Simulation summary

NiCoTiSi<sub>3</sub> (R3m, No. 160) (+2% (0001) biaxial strain, out-of-plane dimension fixed) was studied in revPBE, where its electronic density of states near the Fermi level (within about 0.2 eV) equals 0.457 states/eV per atom. Within GGA-PBEsol, SnHfPb<sub>2</sub>O<sub>6</sub> (Pmm2, No. 25) (remark: doubtful) is found to have a direction-averaged hole mass m<sub>h</sub> (harmonic mean) of 0.922 m0. CuGaCsAs<sub>2</sub> (P-4m2, No. 115) was studied in DFT-LDA, where its ρ<sub>calc</sub> equals 5.314 g/cc, its average nearest-neighbor distance equals 2.658 angstrom, its lattice constant a equals 3.872 angstrom, its lattice constant c equals 8.671 angstrom and its avg. NN distance at the Cs site (4 neighbors) equals 3.402 angstrom. Within PET-OMat-S (machine-learned potential), Cd<sub>2</sub>BaSb<sub>2</sub> (Cmc2<sub>1</sub>, No. 36) (remark: without LO-TO splitting) is found to have a highest phonon wavenumber at q = 0 (without LO–TO splitting) of 132 cm^-1.